compound, method, Mo-N distance to the leaving ligand in the reactant [Å], total Wiberg-Mayer bond order to the leaving ligand, relaxed force constant of the bond that breaks [N/m], Bader charge on the leaving ligand in the reactant [e], electronic dissociation energy to unrelaxed fragments [kJ/mol]
gas-phase reaction MoCl5(NHtBu) → MoCl5 + NHtBu, PBE0-D3(BJ), 1.916, 1.23, 293, -0.09, 275